First-principles data

ZnLaSi (P-6m2), Au_{Zn} center, 1 in every 8 substituted
functional: HSE06
substitution energy: -0.5 eV

hafnium disulphide (I4_1/amd), Sb_{S} center, 1 in every 16 substituted
functional: PET-OMat-S (machine-learned potential)
substitution energy: 3.2 eV

Heusler InAu2Zr, Zn_{Au} center, 1 in every 16 substituted
functional: PET-OMAD-S (machine-learned potential)
substitution energy: 0.8 eV

Rh3CuAl2 (P4/mmm), Sn substituting for Al, 1 in 8
functional: r2SCAN
substitution energy: 1.6 eV

Co2AgCu (I4/mmm), Au substituting for Cu, 1 in 9
functional: BEEF-vdW
remark: doubtful: it includes the strain energy of another functional's geometry
substitution energy: 0.2 eV

MgAlB4 (P6/mmm), In substituting for Mg, 1 in 4
functional: r2SCAN+D3(BJ)
remark: doubtful: it includes the strain energy of another functional's geometry
substitution energy: 2.6 eV

titania(B) (C2/m), vanadium-on-Ti substitution (5-fold site), 1 in every 12 substituted
functional: HSE06
substitution energy: 1.8 eV

Mg3TiNi4 (P4/mmm), Cu substituting for Ni (9-fold site), 1 in 16
functional: r2SCAN+rVV10
substitution energy: 0.5 eV

Zn4MoZr (F-43m), Mn_{Mo} center, 1 in every 4 substituted
functional: r2SCAN
substitution energy: -0.3 eV

AuNi4Tm (F-43m), Ag_{Au} center, 1 in every 4 substituted
functional: PET-OMat-S (machine-learned potential)
substitution energy: 0.5 eV

SnSrGe (P3m1), Bi_{Sn} center, 1 in every 9 substituted
functional: rev-vdW-DF2
remark: doubtful
substitution energy: 0.4 eV

Ti2WHfC4 (R-3m), N_{C} center (next to 3 Hf and 3 Ti), 1 in every 16 substituted
functional: r2SCAN+SOC
substitution energy: -2.0 eV

Pd2Co2Ti3As4 (Pm), Au_{Pd} center (10-fold site), 1 in every 6 substituted
functional: r2SCAN
substitution energy: 0.9 eV

TaW2Mo (P4/mmm), Nb substituting for Ta, 1 in 8
functional: PBEsol
substitution energy: 0.2 eV

UFeC2 (P4/nmm), Zr substituting for U, 1 in 8
functional: r2SCAN
substitution energy: -0.8 eV

VAg3Te4 (Pmn2_1), I_{Te} center (site 3 of 3), 1 in every 16 substituted
functional: optB88-vdW
remark: doubtful: it includes the strain energy of another functional's geometry
substitution energy: -0.6 eV

1T-tantalum(IV) sulfide (P-3m1), Cr_{Ta} center, 1 in every 9 substituted
functional: r2SCAN-L
remark: doubtful: it includes the strain energy of another functional's geometry
substitution energy: 0.6 eV

Sn2Ir (Fm-3m), vanadium-on-Sn substitution, 1 in every 16 substituted
functional: PBEsol
remark: doubtful
substitution energy: 0.2 eV

Ni5Ta (Cmmm), Ti_{Ta} center, 1 in every 6 substituted
functional: BEEF-vdW
remark: doubtful: it includes the strain energy of another functional's geometry
substitution energy: -0.4 eV

CoPdGe2Si2 (R3m), Sn substituting for Si (4-fold site), 1 in 8
functional: PBEsol
substitution energy: 0.5 eV

Ba3Au4 (R-3), Pt substituting for Au (site 1 of 3), 1 in 16
functional: r2SCAN+SOC
remark: doubtful: it includes the strain energy of another functional's geometry
substitution energy: -0.1 eV

Ti5Ge3 (P63/mcm), Na substituting for Ti (8-fold site), 1 in 20
functional: r2SCAN
substitution energy: 2.8 eV

Cu2Sr3O7 (I4/mmm), Ca_{Sr} center (9-fold site), 1 in every 12 substituted
functional: HSE06
substitution energy: 0.0 eV

Ge (P43212), Pb substituting for Ge (site 1 of 2), 1 in 48
functional: rev-vdW-DF2
remark: doubtful: it includes the strain energy of another functional's geometry
substitution energy: 0.9 eV

hexagonal tungsten silicide (P6_222), Tl_{Si} center, 1 in every 18 substituted
functional: TM
remark: doubtful: it includes the strain energy of another functional's geometry
substitution energy: 3.7 eV

K2MgH4Cr2O10 (P-1), Br substituting for O (site 3 of 5), 1 in 20
functional: HSE06
remark: doubtful: it includes the strain energy of another functional's geometry
substitution energy: 1.7 eV

BiSb3Te3 (C2/m), Se_{Te} center (next to 3 Sb), 1 in every 18 substituted
functional: HSE06+D3(BJ)
substitution energy: -0.1 eV

RhPdSe3 (R-3), Nb_{Rh} center, 1 in every 6 substituted
functional: r2SCAN+SOC
remark: doubtful: it includes the strain energy of another functional's geometry
substitution energy: -0.8 eV

Rh4MgCa2As3 (P-4m2), Si_{As} center (4-fold site), 1 in every 12 substituted
functional: r2SCAN
substitution energy: 0.0 eV

IrRuSrSi2 (I-4m2), Ag_{Ru} center, 1 in every 5 substituted
functional: r2SCAN
substitution energy: 1.8 eV

vacancy-ordered double perovskite cesium hexabromotellurate (Fm-3m), I_{Br} center, 1 in every 24 substituted
functional: PET-OMat-S (machine-learned potential)
substitution energy: 0.5 eV

Sn3ZnO4 (Amm2), Cd substituting for Zn (site 1 of 2), 1 in 4
functional: r2SCAN+rVV10
substitution energy: 0.3 eV